Simulation summary

Crystal	Space group	System	Functional	Remark	Result
PtAl2	Fm-3m	fluorite-type structure, in shear on (001) along [110], other stresses relaxed	r2SCAN	past the first instability in r2SCAN	relative volume change at 31.5% shear strain -2.6 %; relative volume change at 35% shear strain -3.0 %; relative volume change at 38.5% shear strain -3.4 %; relative volume change at 42% shear strain -3.4 %; relative volume change at 42.9% shear strain -3.6 %
lithium fluoride	Fm-3m	stretched along [111], otherwise unconstrained	r2SCAN	-	volumetric strain at a tensile strain of 1% 0.7 %; volumetric strain at a tensile strain of 2.5% 1.7 %; volumetric strain at a tensile strain of 5% 3.6 %; volumetric strain at a tensile strain of 7.5% 5.6 %; volumetric strain at a tensile strain of 10% 7.8 %; volumetric strain at a tensile strain of 12.5% 10.3 %
ruthenium	Fm-3m	compressed along the [100] axis, cell otherwise free to relax	r2SCAN	run without spin, though a magnetic state lies lower at the highest stress; past the first instability in r2SCAN	ΔV/V_0 at a compressive strain of 16% -2.3 %
cadmium telluride	F-43m	stretched along [221], otherwise unconstrained	r2SCAN	-	volumetric strain at a tensile strain of 15% 3.7 %; volumetric strain at a tensile strain of 17.5% 3.6 %; volumetric strain at a tensile strain of 20% 2.4 %; volumetric strain at a tensile strain of 22.5% 0.7 %; volumetric strain at a tensile strain of 25% -1.9 %
indium phosphide	F-43m	ordered B-for-In substitution (1 per 8 In sites), In7BP8 (F-43m), uncharged cell, stretched in the [111] direction with all other strains free to relax	r2SCAN	the structure may change to another form before the highest stress	volumetric strain at a tensile strain of 20.3% 15.1 %; volumetric strain at a tensile strain of 21.4% 16.1 %; volumetric strain at a tensile strain of 22.8% 17.6 %; volumetric strain at a tensile strain of 25.3% 20.2 %
niobium disilicide	P6_222	C40-type structure, tensile axis [0001], uniaxial stress state	r2SCAN	past the first instability in r2SCAN	volumetric strain at a tensile strain of 17.5% 11.7 %; volumetric strain at a tensile strain of 20% 13.3 %; volumetric strain at a tensile strain of 22.5% 14.9 %
diplatinum silicide	I4/mmm	stretched along [001], otherwise unconstrained	r2SCAN	past the first instability in r2SCAN	volumetric strain at a tensile strain of 47.5% 26.6 %
ZnO	P63mc	wurtzite structure, in compression along [2-1-10], other stresses relaxed	r2SCAN	-	ΔV/V_0 at a compressive strain of 0.8% -0.2 %; ΔV/V_0 at a compressive strain of 2% -0.6 %; ΔV/V_0 at a compressive strain of 4% -1.3 %; ΔV/V_0 at a compressive strain of 6% -2.1 %; ΔV/V_0 at a compressive strain of 8% -3.0 %; ΔV/V_0 at a compressive strain of 10% -4.0 %